DFT results

* Fe₃Co₃Ni (R3m), (112̄0) surface plane, 3.7 Å film: MEAM (force field) surface energy 2.22 J m⁻²
* CaMg₂S₃ (Immm), (010) surface plane, 8.1 Å film: r2SCAN surface energy 0.45 J m⁻²
* Y₃PTe₂ (P3̄m1), (101̄0) surface plane, 10.7 Å film: r2SCAN+SOC surface energy 1.08 J m⁻²
* Cs₂PdH₂ (Pnnm), (001) surface plane, 8.1 Å film: r2SCAN+SOC (remark: doubtful: it includes the strain energy of another functional's geometry) surface energy 0.20 J m⁻²
* La₄CoBi₂ (I4/mmm), (100) surface plane, 5.0 Å film: SevenNet-l3i5 (machine-learned potential) surface energy 0.38 J m⁻²
* Pt₂NiZn (I4/mmm), (100) surface plane, 9.7 Å film: TM (remark: doubtful: it includes the strain energy of another functional's geometry) surface energy 2.33 J m⁻²
* Ta₄MoVC₆ (C2/m), (110) surface plane, 8.8 Å film: LDA (remark: doubtful: it includes the strain energy of another functional's geometry) surface energy 2.88 J m⁻²
* Cd3ZnSTe3 (R3m), (11-20) surface, 11.0 Å film: PBEsol surface energy 0.26 J m⁻²
* CdHg₂Se₂Te (Cmc2₁), (100) surface plane, 6.6 Å film: PET-OMat-S (machine-learned potential) surface energy 0.10 J m⁻²
* KGdPdO₃ (C2/m), (100) surface plane, 12.5 Å film: PET-OMat-S (machine-learned potential) surface energy 0.58 J m⁻²
* Cu2HfSSe2 (C2/m), (001) surface, 6.6 Å film: HISS (remark: doubtful: it includes the strain energy of another functional's geometry) surface energy 0.31 J m⁻²
* ordered ZrIn₀.₅Al₀.₅ (P4/mmm), (110) surface plane, 6.5 Å film: HSE06 (remark: doubtful: it includes the strain energy of another functional's geometry) surface energy 1.53 J m⁻²